Computed values

* Mg₂AgAlTe₄ [I4̄2m], (100) plane strained biaxially by -1.5%: GW (G0W0@HSE06) theoretical bandgap 3.19 eV
* Hg₂Zn₃Se₄Te [Imm2]: HSE06 hybrid DFT theoretical bandgap 0.66 eV